Computed values

## monoclinic Fe$_{5}$Co$_{3}$Pt$_{8}$ (space group Pm, monoclinic)
HSE06 results
density of states within about 0.4 eV of the Fermi energy: 0.295 states/eV per atom
electron spin polarization in an energy window around E$_{F}$: -26.03 %
largest atomic spin magnetic moment: 3.572 Bohr magnetons

## rhombohedral HfTa$_{3}$C$_{3}$ (space group R3m, rhombohedral), Nb atom occupying a Ta lattice site (site 3 of 3), 1 out of 12
PBEsol results
density of states within about 0.4 eV of the Fermi energy: 0.420 states/eV per atom

## Y3PSbAs (space group C2/m)
PBEsol results
density of states within about 0.4 eV of the Fermi energy: 0.167 states/eV per atom
enthalpy of mixing ΔH$_{mix}$ from the P$\bar{3}$m1 end members Y$_{3}$PSb$_{2}$ and Y$_{3}$PAs$_{2}$: 22.72 meV per atom

## orthorhombic ordered InP$_{0.875}$As$_{0.125}$ (space group Pmmm, orthorhombic)
r2SCAN+SOC results
density of states within about 0.4 eV of the Fermi energy: 0.424 states/eV per atom

## tetragonal Co$_{5}$Pd$_{3}$ (space group I4/mmm, tetragonal), neutral missing Pd atom (next to 10 Co and 2 Pd), cell size N$_{atoms}$ = 32
GAM results
density of states within about 0.4 eV of the Fermi energy: 1.197 states/eV per atom
electron spin polarization in an energy window around E$_{F}$: -78.80 %
total spin moment per cell: 41.8 Bohr magnetons
largest atomic spin magnetic moment: 1.995 Bohr magnetons

## orthorhombic RuIn$_{2}$BiO$_{8}$ (space group Cmmm, orthorhombic), neutral Ru on the In site, cell size N$_{atoms}$ = 24
HSE06 results
density of states within about 0.4 eV of the Fermi energy: 0.025 states/eV per atom
electron spin polarization in an energy window around E$_{F}$: -77.20 %

## ZrMnFeP2 (space group I-4m2), Ti substituting for Zr, 1 in 5
TM results
density of states within about 0.4 eV of the Fermi energy: 0.627 states/eV per atom

## cubic Pd$_{7}$Cu (space group Fm$\bar{3}$m, cubic), neutral missing Cu atom, cell size N$_{atoms}$ = 32
r2SCAN results
remark: doubtful
density of states within about 0.4 eV of the Fermi energy: 1.352 states/eV per atom

## triclinic V$_{9}$Te$_{5}$Se$_{3}$ (space group P1, triclinic)
BEEF-vdW results
remark: doubtful: the cells may differ in a second way, such as a distortion that only some of them made, so their differences needn't come from the stated change
density of states within about 0.4 eV of the Fermi energy: 0.701 states/eV per atom

## fluorite-type PtAl$_{2}$ (space group Fm$\bar{3}$m, cubic), Cu atom occupying an Al lattice site, 1 out of 16
PBEsol results
density of states within about 0.4 eV of the Fermi energy: 0.401 states/eV per atom

## Hf3VS4Se4 (space group Pm), P substituting for Se (site 3 of 4), 25% P
LDA results
density of states within about 0.4 eV of the Fermi energy: 0.314 states/eV per atom
total spin moment per cell: 0.001 Bohr magnetons
largest atomic spin magnetic moment: 0.001 Bohr magnetons

## MgVGaO4 (space group Imma, no. 74), Ni_V defect, 1 in 4
r2SCAN results
remark: doubtful: the cells may differ in a second way, such as a distortion that only some of them made, so their differences needn't come from the stated change
density of states within about 0.4 eV of the Fermi energy: 0.143 states/eV per atom

## mitrofanovite Pt$_{3}$Te$_{4}$, Sc atom occupying a Pt lattice site (next to 3 Pt and 3 Te), 1 out of 12
optB88-vdW results
density of states within about 0.4 eV of the Fermi energy: 0.408 states/eV per atom

## rhombohedral LaNiAl$_{4}$Ge$_{2}$ (space group R$\bar{3}$m, rhombohedral), neutral missing Ge atom, cell size N$_{atoms}$ = 32
PBEsol results
density of states within about 0.4 eV of the Fermi energy: 0.305 states/eV per atom

## trigonal Ta$_{5}$WAl$_{2}$C$_{4}$ (space group P$\bar{3}$m1, trigonal), neutral B at an interstitial site, cell size N$_{atoms}$ = 48
HSE06 results
density of states within about 0.4 eV of the Fermi energy: 0.263 states/eV per atom

## orthorhombic SrCu$_{2}$O$_{3}$ (space group Cmmm, orthorhombic), Ag atom occupying a Cu lattice site, 1 out of 12
vdW-DF2 results
density of states within about 0.4 eV of the Fermi energy: 0.307 states/eV per atom

## trigonal WTi$_{5}$C$_{4}$Si$_{2}$ (space group P3m1, trigonal)
AM05 results
density of states within about 0.4 eV of the Fermi energy: 0.304 states/eV per atom

## tetragonal ordered Hf$_{0.75}$Zr$_{0.25}$C (space group P4/mmm, tetragonal), neutral missing Zr atom, cell size N$_{atoms}$ = 32
HISS results
density of states within about 0.4 eV of the Fermi energy: 0.152 states/eV per atom

## orthorhombic Mg$_{6}$Ir (space group Cmcm, orthorhombic)
mBEEF results
density of states within about 0.4 eV of the Fermi energy: 0.441 states/eV per atom

## rhombohedral SrRhF$_{6}$ (space group R$\bar{3}$m, rhombohedral), neutral H at an interstitial site, cell size N$_{atoms}$ = 24
HSE06 results
density of states within about 0.4 eV of the Fermi energy: 0.018 states/eV per atom
total spin moment per cell: 2 Bohr magnetons
largest atomic spin magnetic moment: 0.680 Bohr magnetons

## monoclinic FeNb$_{2}$O$_{6}$ (space group C2/m, monoclinic)
LDA results
density of states within about 0.4 eV of the Fermi energy: 0.439 states/eV per atom
electron spin polarization in an energy window around E$_{F}$: -99.98 %
largest atomic spin magnetic moment: 3.573 Bohr magnetons
experiment: FeNb2O6 (Pbcn): ordered moment = 3.87 μB (for Fe, 4.2 K)

## hexagonal Ti$_{5}$Rh$_{3}$ (space group P6$_{3}$/mcm, hexagonal)
LDA results
density of states within about 0.4 eV of the Fermi energy: 1.223 states/eV per atom

## trigonal TiRhAs (space group P31m, trigonal), neutral missing As atom (next to 6 Rh and 3 Ti), cell size N$_{atoms}$ = 27
r2SCAN results
density of states within about 0.4 eV of the Fermi energy: 0.721 states/eV per atom

## monoclinic HfTaSn$_{2}$S$_{8}$ (space group C2/m, monoclinic), Sb atom occupying a Sn lattice site, 1 out of 4
rVV10 results
density of states within about 0.4 eV of the Fermi energy: 0.331 states/eV per atom